Simulation summary

[Rh(NO3)(H2O)5]²⁺(aq), octahedral, singlet, ligand bound by 1 O; ligand, in any protonation state: nitrate
functional: B3LYP-D4/C-PCM with no outer waters
Rh–O bond distance to the ligand: 2.016 angstrom
r_min(Rh–O_water): 2.037 angstrom
maximum Rh–O distance to coordinated water: 2.056 angstrom